Compound, Theory, Remark, 0 K thermochemical threshold energy [eV]
gas-phase ion-pair formation e⁻ + Ta(O)Me2 → TaMe2⁺ + O⁻ + e⁻, B2GP-PLYP-D3(BJ)//ωB97X-D3(BJ), not checked against measurements, 13.61
gas-phase dissociative ionization e⁻ + GaMe3(CO) → GaMe2(CO)⁺ + CH3 + 2 e⁻, ωB97M-V//ωB97X-D3(BJ), not checked against measurements, 8.87
gas-phase dissociative ionization e⁻ + Te(NMe2)(OH) → Te(NMe2) + OH⁺ + 2 e⁻, r2SCAN-D4//ωB97X-D3(BJ), not checked against measurements, 15.58
"dissociative electron ionisation of isolated Si(GeH3)F3 (products: SiF3, GeH3⁺, 2 e⁻)", PBE0-D3(BJ)//ωB97X-D3(BJ), not checked against measurements, 11.32
gas-phase dissociative electron attachment e⁻ + HfF(NMe2)3 → HfF(NMe2)2⁻ + NMe2, r2SCAN-D4//ωB97X-D3(BJ), not checked against measurements, 3.59
the gas-phase dissociative electron attachment e⁻ + ZnEt2(OH2) → ZnEt(OH2)⁻ (as loosely held pieces) + C2H5, r2SCAN-D4//ωB97X-D3(BJ), not checked against measurements, 1.65
the gas-phase dissociative electron attachment e⁻ + SnH3Me → SnH2Me⁻ + H, CCSD(T)//ωB97X-D3(BJ), not checked against measurements, 1.50
electron-induced heterolytic cleavage SiH2I → SiH2⁺ + I⁻ in the gas phase, r2SCAN-D4//ωB97X-D3(BJ), not checked against measurements, 8.51
gas-phase dissociative electron attachment e⁻ + SbCl2(SMe) → SbCl2⁻ + SMe, CCSD(T)//ωB97X-D3(BJ), not checked against measurements; a ground state's spin is unsure, 0.64
gas-phase ion-pair formation e⁻ + GeMe3(O2CH) → GeMe2(O2CH)⁺ + CH3⁻ + e⁻, PBE0-D3(BJ)//ωB97X-D3(BJ), not checked against measurements, 9.52
gas-phase dissociative electron attachment e⁻ + SnMe3(OiPr) → SnMe2(OiPr)⁻ + CH3, B2GP-PLYP-D3(BJ)//ωB97X-D3(BJ), not checked against measurements, 0.89
the gas-phase dissociative electron attachment e⁻ + GaCl2(PH3) → GaCl2⁻ + PH3, B2GP-PLYP-D3(BJ)//ωB97X-D3(BJ), not checked against measurements, -2.53
the gas-phase dissociative ionization e⁻ + SiMeF2 → SiMeF + F⁺ + 2 e⁻, PBE0-D3(BJ)//ωB97X-D3(BJ), not checked against measurements, 22.64
reaction Zr(NH2)(g) + e⁻ → Zr⁻(g) + NH2(g), B2GP-PLYP-D3(BJ)//ωB97X-D3(BJ), not checked against measurements; a ground state's spin is unsure; spin-contaminated; an atom's spin-orbit lowering may be too small, 3.73
process AlCl3(NH3)(g) + e⁻ → AlCl2(NH3)(g) + Cl⁺(g) + 2e⁻, ωB97M-V//ωB97X-D3(BJ), not checked against measurements, 18.44
gas-phase dissociative ionization e⁻ + Sc(SiMe3)Cl2 → ScCl2⁺ + SiMe3 + 2 e⁻, PBE0-D3(BJ)//ωB97X-D3(BJ), not checked against measurements, 9.32